DFT results

According to HSE, Au1 La1 Pb1 Se1 Te2 (Cmcm) has a lowest zone-center optical phonon frequency (negative if imaginary) of -30.93 cm-1.
At the r²SCAN level, WMoPt4 (P4/mmm) shows a DOS near EF (about ±0.4 eV) of 0.667 states/eV per atom.
At the r²SCAN+D4 level, O3 Sr1 (Aea2) shows a calculated band gap of 2.89 eV.
At the HSE06+D3(BJ) level, S6 Ti1 V1 Zr1 (P3m1) shows a volume of 18.6 Å³ per atom.
According to LDA, P2 Sn2 Ti1 Zr1 (P4mm) (remark: doubtful: it includes the strain energy of another functional's geometry) has a formation enthalpy of -0.45 eV/atom.
According to PET-MAD-S 1.6 (machine-learned potential), Al4 Cu1 Rh1 (R-3m) has a volume of 16.3 Å³ per atom.
According to GGA-PBEsol, Cl2 Hg1 O2 Sn1 Sr1 (Cm) has a mh* (harmonic average over directions) of 2.075 m_0, an arithmetic mean of the Voigt and Reuss shear moduli of 15.08 GPa, an E_VRH of 40.08 GPa, a Poisson's ratio (Voigt–Reuss–Hill average) of 0.329 and a longitudinal sound velocity vl (polycrystalline) of 3.193 km s⁻¹.
At the r²SCAN level, Ga2 Hf1 Mg1 O6 (R3) shows a static relative permittivity of 15.1.
At the r²SCAN level, Al3 As1 P1 Sb1 (P3m1) shows a volume of 24.1 Å³ per atom.
According to AM05, In1 Sc2 Zn1 (Fm-3m) has a volume of 20.0 Å³ per atom.
At the rigid-ion Morse (force field) level, O5 Si1 Sr3 (P-43m) (remark: without LO-TO splitting) shows a highest Γ-point phonon frequency of 903 cm-1.
At the MACE-MPA-0 (machine-learned potential) level, Ba2Er2O5 (C2/m) shows an arithmetic mean of the Voigt and Reuss shear moduli of 42.44 GPa, an E_VRH of 111.7 GPa, a Poisson's ratio (Voigt–Reuss–Hill average) of 0.316, a longitudinal sound velocity vl (polycrystalline) of 4.656 km s⁻¹, a S-wave velocity of the polycrystalline material of 2.416 km s⁻¹ and a ΘD (elastic) of 310.2 K.
According to r²SCAN, ordered Ba0.75Ca0.25Te (Cmmm) (-1% equibiaxial strain in (001)) has a calculated direct band gap of 1.890 eV.
At the r²SCAN level, K1 La1 O6 Ti2 (C2/m) shows a static relative permittivity of 16.9.
According to HISS, C6 Mg1 N6 O6 Sr2 (R-3) has a volume of 10.5 Å³ per atom.
At the GGA-PBEsol level, Cs2GeS3 (C2/m) shows a static relative permittivity of 8.5.
According to r²SCAN, As1 Ba1 K1 (F-43m) has a lattice parameter a of 7.804 Å, a density ρ of 3.512 g cm⁻³, a mean NN distance of 3.379 Å and an average distance from As to its 8 nearest neighbors of 3.379 Å.
At the PBEsol+DMFT level, C1 Hf1 N3 V3 (Amm2) (same cell size and shape as HfNb3CN3) shows a max. long-lived d moment (PM state) of 0.591 μ_B, a largest instantaneous d-electron local moment of 1.866 μ_B and a ratio of the quasiparticle effective mass to the band mass of 1.627.
According to HSE, Cr1 N1 Nb1 (P4/nmm) ([001] axis strained uniaxially by -1%) has a calculated band gap of 0.00 eV.
At the r²SCAN level, B1 C1 Ti1 (P63/mmc) shows an electron-phonon resistivity at 300 K of 25.6 μΩ·cm.
According to GGA-PBEsol, Ir7 Zr1 (Fm-3m) has an electron-phonon resistivity at 300 K of 8.6 μΩ·cm.
According to vdW-DF2, Au1 B1 S2 (I-42d) (remark: without LO-TO splitting) has a highest Γ-point phonon frequency of 545 cm-1.
At the r²SCAN+rVV10 level, S1 Sn1 Te1 (C2/m) (-0.8% equibiaxial strain in (100)) (remark: without LO-TO splitting) shows a highest Γ-point phonon frequency of 291 cm-1.
At the r²SCAN level, ordered BaSe0.25Te0.75 (Pmmm) (under biaxial strain of -2.4% in the (001) plane, other dimensions fixed) shows a strain energy of 12.46 meV atom⁻¹ and an average in-plane normal stress (+ tensile, − compressive) of -2.074 GPa.
According to GGA-PBEsol, Lu1 Ni4 Sb4 Y3 (P-43m) has a volume of 20.3 Å³ per atom.
At the rev-vdW-DF2 level, Hf1 S2 (R-3m) ([0001] axis strained uniaxially by +0.5%) shows a strain energy of 0.007 meV atom⁻¹ and a σ (uniaxial, tension positive) of 0.160 GPa.
At the HSE level, B1 Ru3 Zr1 (Pm-3m) shows a calculated band gap of 0.00 eV.
At the MACE-MPA-0 (machine-learned potential) level, HgCdSe2 (R3m) shows a lowest zone-center optical phonon frequency (negative if imaginary) of 20.49 cm-1.
At the GGA-PBEsol level, Cu1 Ga1 Zn2 (P63/mmc) shows a DOS near EF (about ±0.2 eV) of 0.289 states/eV per atom.
According to LDA, As1 Ba1 F1 (Cmcm) (+2% equibiaxial strain in (001)) (remark: doubtful) has a DOS near EF (about ±0.2 eV) of 0.173 states/eV per atom.
At the r²SCAN level, C4 V1 W3 (Pmm2) shows a DOS near EF (about ±0.2 eV) of 0.416 states/eV per atom.
According to vdW-DF3-opt2, Ag1 Au1 Ca6 In4 (I4/mmm) (remark: doubtful: it includes the strain energy of another functional's geometry) has a formation enthalpy of -0.54 eV/atom.